Calculated properties

1. amorphous HfO$_2$ slab with a surface OH density of 6.7 nm⁻² after a single ligand exchange between (NtBu)2(NMe2)2Mo and O-H* giving O-Mo(NtBu)2(NMe2)* and Me2NH, H2 adsorbed, in-plane cell area 2.39 nm²: r²SCAN+rVV10 (remark: not checked against measurements; one patch of a glass that a learned potential made; the reference surface relaxed to a lower form) non-dissociative adsorption energy (negative if bound) -0.08 eV